Calculated properties

GaNb$_4$B(101) in Cmcm, No. 63 was studied in r2SCAN meta-GGA, where its surface energy γ equals 2.29 J/m². Sn$_2$MoNb$_4$Si(110) in I4/mcm, No. 140 was studied in r2SCAN meta-GGA, where its electron work function equals 4.68 eV. Within r2SCAN meta-GGA, AlTh$_2$(321) in I4/mcm, No. 140 is found to have a surface energy γ of 1.31 J/m². Hf7TiO16 in P-1 was studied in the study of doping limits (r²SCAN, against HSE06's band edges), where its CBM energy minus n-type Fermi-level pinning energy equals -0.17 eV and its lowest Fermi level attainable by p-type doping, referenced to the VBM equals 0.96 eV. Within r2SCAN meta-GGA, GaTcSi in I4mm, No. 107 is found to have a V/N of 13.5 Å³/atom. Within r2SCAN meta-GGA, TcHg$_7$Cs$_8$H$_8$F$_{48}$ in Cm, No. 8 is found to have a volumetric mass density of 4.88 g cm⁻³, an energy relative to competing phases of 19 meV atom⁻¹, a cohesive energy per atom of 2.87 eV per atom and a D(E$_F$) of 0.24 per eV per atom. GaInCuAgTe$_4$(100) in I$\bar{4}$, No. 82 was studied in the study of adsorption in HSE06 (starting from r²SCAN's structures), where its ΔE$_{ads}$(CO) at the HSE06 level equals -0.06 eV. Within r2SCAN meta-GGA, Cs3As5O9 in P31m is found to have a magnetic moment per atom of 0.00 μB/atom. Within r2SCAN meta-GGA, CrNb$_{36}$Si$_{23}$(001) in Pmm2, No. 25 is found to have a surface energy γ of 2.39 J/m². Ba8BiRh7F40 in P-1 was studied in r2SCAN meta-GGA, where its volumetric mass density equals 5.19 g cm⁻³, its energy relative to competing phases equals 87 meV atom⁻¹ and its cohesive energy per atom equals 4.51 eV per atom. SnPd$_3$Ba in Imma, No. 74 was studied in r2SCAN meta-GGA, where its shear modulus equals 27 GPa and its modulus of elasticity equals 72 GPa. Within r²SCAN+rVV10, calcite-type gallium borate is found to have a shear modulus of 120 GPa and a modulus of elasticity of 304 GPa. Within r²SCAN+rVV10, Zn$_5$Y$_2$Si(150) in Cmcm, No. 63 is found to have an electron work function of 4.09 eV. BiZr(021) in Cmcm, No. 63 was studied in DFT-LDA, where its surface energy γ equals 1.20 J/m². CsCuTe3 in C2/c (wavelength: 589) was studied in HSE06 hybrid DFT, where its refractive index n at 589 nm from the HSE06 band structure equals 3.15 and its birefringence Δn (λ = 589 nm, HSE06 bands) equals 1.505. Within r2SCAN meta-GGA, BiPdLa(100) in F$\bar{4}$3m, No. 216 is found to have an ionization energy of 3.58 eV. Within HSE06 hybrid DFT, Nb$_4$KSb$_5$O$_{18}$ in Cm, No. 8 is found to have a theoretical energy band gap of 3.50 eV. Within r2SCAN meta-GGA, PdIn2 in Fm-3m is found to have a volumetric mass density of 8.53 g cm⁻³, an energy relative to competing phases of 9 meV atom⁻¹, a cohesive energy per atom of 3.44 eV per atom and a D(E$_F$) of 0.37 per eV per atom. Within r2SCAN meta-GGA, Au$_5$Ba in P6/mmm, No. 191 is found to have a compression modulus of 92 GPa. WTa$_4$(310) in I4/m, No. 87 was studied in r2SCAN meta-GGA, where its surface energy γ equals 2.79 J/m². The (001) surface plane of barium sulfate (BaSO$_4$) in Pnma, No. 62 was studied in r2SCAN meta-GGA, where its surface energy γ equals 0.41 J/m². LiBa3Zn4ScSi4TeO20 in C2 was studied in r2SCAN meta-GGA, where its shear modulus equals 46 GPa and its modulus of elasticity equals 119 GPa. CaLaAlO4 in I4mm was studied in DFT-LDA, where its volumetric mass density equals 5.53 g cm⁻³ and its energy relative to competing phases equals 37 meV atom⁻¹. Within r2SCAN meta-GGA, AuCaGe in Pnma, No. 62 is found to have a V/N of 21.0 Å³/atom.